Computed values

crystal	space group	method	remark	electron effective mass [electron masses]
HgAlSBr	P3m1	vdW-DF3-opt2	doubtful	0.26
LiYS2	I-42d	r2SCAN+rVV10	-	0.79
Na2SnCd2Te4	C2/m	GGA-PBEsol	-	0.25
NaRbSe	P4/nmm	vdW-DF-cx	-	0.25
Zr3PtS4Se2Te2	P1	HSE06+D3(BJ)	-	0.46
Mg4TaNbN6	C2	r²SCAN	-	0.64
YAgSe2	P3m1	GGA-PBEsol	-	0.20
Li2Ga2Se3Te	C2	r²SCAN	-	0.28
CuNCO	Cmcm	DFT-LDA	-	0.52
CuInAl2Ga2O8	Imm2	r²SCAN	doubtful: the gap is so narrow that the bands may be inverted	0.84
half-Heusler TiRhSb	-	HSE	-	0.98
BaAg2SnS2Te2	C2	r2SCAN+SOC	-	0.52
Cd3SeSTe	C2221	BEEF-vdW	-	0.06
In3Ga2P3As2	R3m	HLE17	doubtful: the gap is so narrow that the bands may be inverted	0.05
InGa3AlSb5	Imm2	r²SCAN	-	0.03
Li3Ag2AuAt6	P31m	r²SCAN	-	0.15